Simulation summary

- Ga₂O₃ in the amorphous phase, Ga atom (neighbours O at 1.87, 1.90, 1.91 and 1.94 Å; nearest metal Ga at 2.69 Å; 1.67 Å from the defect) at an O vacancy (charge +1; the missing O was bonded to 2 Ga; nearest metals Ga at 1.7 Å, Ga at 1.9 Å, Ga at 3.0 Å, Ga at 3.5 Å and Ga at 3.6 Å): HSE06 on r2SCAN geometries (remark: not checked against measurements; a learned potential made the glass; this method's Ga and In couplings were 30 to 70% too small in two measured radicals; the isotropic part lacks core polarization; this form is never the stable one in HSE06) ⁶⁹Ga Fermi-contact hyperfine constant 127 MHz, principal ⁶⁹Ga hyperfine coupling constant of smallest magnitude 111 MHz, intermediate-magnitude principal component of the gallium-69 hyperfine interaction 113 MHz, ⁶⁹Ga hyperfine coupling A_zz (largest-magnitude principal value) 158 MHz
- polar Pca2₁ ZrO₂ with cation-site La and anion-site F fractions of 12.5% and 6.25% respectively, zero stress, single Zr₂₈La₄O₆₀F₄ SQS, homogeneous polarization switching via the tetragonal phase: HSE06 on r2SCAN+rVV10 geometries (remark: not checked against measurements) switching barrier E_b 45.1 meV per formula unit
- Sc₄Ir₇Si₆ in Im3̄m, after r2SCAN structural relaxation: LAK + Boltzmann transport with a constant mean free path (remark: not checked against measurements) transverse ordinary magnetoresistance Δρ/ρ_0 (three-axis mean, B × mean free path = 100 T·nm) 0.58 %, transverse ordinary magnetoresistance Δρ/ρ_0 (three-axis mean, B × mean free path = 1000 T·nm) 20 %, longitudinal orbital magnetoresistance Δρ/ρ at Bℓ = 100 T nm, averaged over three axes 0.40 %, longitudinal orbital magnetoresistance Δρ/ρ at Bℓ = 1000 T nm, averaged over three axes 13 %
- Sc segregated at the Σ7 (213̄0)[0001] symmetric tilt grain boundary in hcp Ru, area per solute atom of 0.61 nm²: DFT-r2SCAN (remark: not checked against measurements; the host has moments that may be an artifact) E_seg^FS (substitutional site in bulk Ru → most stable site on either fracture surface, negative = bound) -2.23 eV
- otherwise H-covered (0001) surface of 4H-SiC, reaction SiHCl3(g) → SiHCl2* + Cl* (dissociative adsorption) at two neighbouring top atoms (bare Si and bare Si), periodic surface cell, 0.98 nm²: r2SCAN+rVV10 (remark: its electronic state is in doubt) zero-point energy correction to the reaction energy from the separated reactants to the product 0.04 eV
- S at the fcc Rh Σ5 (210)[001] symmetric tilt GB, area per solute atom of 0.81 nm²: RPBE (remark: only its sign in r2SCAN was checked against measurements) Rice-Wang change in work of separation per solute atom, solute at its most stable site on either fracture surface (negative if embrittling) -1.89 eV
- bare monoclinic ZrO2(-111), surface Zr atom (bonded to 6 O, and to F of the adsorbate; 1.6 Å below the adsorbate-free surface's top heavy atom; one of 2 alike) beside reacted ClF3 (split into ClF (on O and Zr) and 2 × F (on Zr)), coverage 0.75 per nm²: HSE06 ΔSCF on r2SCAN+rVV10 geometries (remark: its lab check passed, but had no case like this; other products may be lower; less sure for a transition metal in a compound) binding energy offset of the zirconium 3d5/2 photoemission peak from the substrate's own peak 0.08 eV
- Ta(CO) on Al-terminated Al₃Ta(110): RPBE//rev-vdW-DF2 (remark: the same calculation in rev-vdW-DF2 missed its lab check) ΔE_f [Ta(s), CH₄(g), H₂O(g), H₂(g) reference] 3.05 eV